- Cu2GaAlSe4 [Aem2, orthorhombic], under biaxial strain of +1.2% in the (001) plane: DFT-HSE06 calculated lowest direct bandgap 0.862 eV